BaPt4Au in P-6m2 | r2SCAN | volume: 19.8 Å³/atom
LuInV2O8 in I-4 | optB86b-vdW | volume: 11.3 Å³/atom
NaLi3Sr2Se4 in Cm | r2SCAN | volume: 24.5 Å³/atom
Ta2WSiC4 in P3m1, +1.6% biaxial strain in the (0001) plane | LDA | volume: 12.8 Å³/atom
lanthanum yttrium oxide in C2/m | HSE06 | volume: 15.0 Å³/atom
InGaAsSb in R3m | mBEEF | volume: 28.9 Å³/atom
HfTaNbC3 in P3m1, +2.4% biaxial strain parallel to (11-20) | PET-MAD-S 1.6 (machine-learned potential) | volume: 11.9 Å³/atom
Al4BAs3Sb2 in R3m, at 2 GPa | PET-OMat-S (machine-learned potential) | volume: 23.5 Å³/atom